{"formula": "V3Mo3Fe", "sg": "P21/m", "xc": "r2SCAN meta-GGA", "V-3d N(EF) per eV per V atom": 1.01, "Mo-4d N(EF) per eV per Mo atom": 0.46, "Fe-3d N(EF) per eV per Fe atom": 0.65}
{"formula": "RbLi2Au2Sb2", "sg": "R-3m", "xc": "r2SCAN+rVV10", "Au-5d N(EF) per eV per Au atom": 0.082, "Sb-5s N(EF) per eV per Sb atom": 0.015, "Sb-5p N(EF) per eV per Sb atom": 0.38}
{"formula": "BaPtSn3", "sg": "I4mm", "xc": "r2SCAN meta-GGA", "Ba-5d N(EF) per eV per Ba atom": 0.21, "Pt-5d N(EF) per eV per Pt atom": 0.21, "Sn-5s N(EF) per eV per Sn atom": 0.055, "Sn-5p N(EF) per eV per Sn atom": 0.33}
{"formula": "Ba3Ag2N", "sg": "C2/c", "xc": "r2SCAN meta-GGA", "Ba-5d N(EF) per eV per Ba atom": 0.49, "Ag-4d N(EF) per eV per Ag atom": 0.013, "N-2p N(EF) per eV per N atom": 0.15}
{"formula": "PdCu4Ga4", "sg": "I4/mmm", "xc": "r2SCAN meta-GGA", "Pd-4d N(EF) per eV per Pd atom": 0.15, "Cu-3d N(EF) per eV per Cu atom": 0.092, "Ga-4s N(EF) per eV per Ga atom": 0.085, "Ga-4p N(EF) per eV per Ga atom": 0.28}
{"formula": "Nb8C3N2", "sg": "C2/m", "xc": "r2SCAN meta-GGA", "Nb-4d N(EF) per eV per Nb atom": 0.47, "C-2p N(EF) per eV per C atom": 0.076, "N-2p N(EF) per eV per N atom": 0.089}
{"formula": "ordered Hf0.5Zr0.5B2", "sg": "Pmmm", "xc": "r2SCAN meta-GGA", "Hf-5d N(EF) per eV per Hf atom": 0.18, "Zr-4d N(EF) per eV per Zr atom": 0.21, "B-2p N(EF) per eV per B atom": 0.036}
{"formula": "CaIrAl4", "sg": "Pmma", "xc": "r2SCAN meta-GGA", "Ca-3d N(EF) per eV per Ca atom": 0.20, "Ir-5d N(EF) per eV per Ir atom": 0.21, "Al-3p N(EF) per eV per Al atom": 0.22}